## 3C-SiC, (1 1 0) surface plane, 12.4 Å film, hydrogen-capped
PBEsol+D3 results
remark: doubtful: it includes the strain energy of another functional's geometry
γ (relative to bulk and molecular H2): 0.036 J/m^2